Calculations on Sb2GaAlN4 (space group P3m1) with MACE-MPA-0 (machine-learned potential) yield a formation enthalpy of -0.10 eV atom⁻¹.